{"formula": "Na5NpTe4", "sg": "Immm", "xc": "r2SCAN+rVV10", "formation energy per atom [eV per atom]": -1.13}
{"formula": "SrNbAsO6", "sg": "P312", "xc": "r2SCAN", "formation energy per atom [eV per atom]": -2.46}
{"formula": "Sc4Au2ZnGa", "sg": "R-3m", "xc": "r2SCAN", "formation energy per atom [eV per atom]": -0.69}
{"formula": "Rb3K3NiBr8", "sg": "R-3m", "xc": "r2SCAN+U+rVV10", "formation energy per atom [eV per atom]": -1.67}